Simulation summary

L12 CuAu3, Bi_Au center, 1 in 24; SG4 (remark: doubtful); N(E) within ~0.4 eV of EF 0.317 states/eV per atom
La8P4S3 in C2/m; r2SCAN; bulk elastic modulus 70 GPa